Computed values

Within DFT-HSE06, a (100) slab of LiKS (P4/nmm, no. 129) (17.1-Å-thick slab) is found to have a calculated smallest direct gap of 3.455 eV.
K4AgAu3C8 (Fmmm) was studied in DFT-PBEsol, where its energy of mixing from KAgC2 and KAuC2 in the P42/mmc structure equals -0.364 meV/atom.
Within MACE-MPA-0 (machine-learned potential), the neutral Sn_Si defect (next to 1 Ge and 3 Sn) in Sn₃Ge₅Si₄ (Cm, no. 8) (36-atom supercell, elemental reference states) is found to have a defect formation energy of 0.21 eV.
Within DFT (LDA), Cd substituting for Al (next to 1 Al) in Ca5Al4 (C2/m) (1 in 16) is found to have a substitution energy of -0.22 eV.
Within DFT-PBEsol, the neutral Hᵢ defect in PtHf₁₀Sb₅ (C2, no. 5) (calculated in a cell of 32 atoms) is found to have a density of states within about 0.4 eV of the Fermi level of 0.615 states/eV per atom.
Within DFT-HSE06, the neutral V_Zr defect in ordered Zr₀.₂₅Ti₀.₇₅Au (P4mm, no. 99) (32-atom supercell, elemental reference states) (remark: doubtful: it includes the strain energy of another functional's geometry) is found to have a defect formation energy of 3.45 eV.
CuRh₂Si (Fm3̄m, no. 225) was studied in DFT-HSE06, where its density of states within about 0.4 eV of the Fermi level equals 0.260 states/eV per atom.
Within DFT-PBEsol, the neutral V_Y defect (site 1 of 2) in Y₃LaAs₄ (Cmmm, no. 65) (48-atom supercell, elemental reference states) is found to have a defect formation energy of 6.52 eV.